Within r2SCAN+rVV10, MoAuKO₄ in C2/c is found to have a ρ of 5.13 g/cm³, an energy relative to competing phases of 114 meV atom⁻¹ and a cohesive energy per atom of 4.86 eV per atom.
Ru₄Ni₁₆Ti₃P₆ in R3m was studied in r2SCAN, where its formation energy equals -0.6 eV per atom.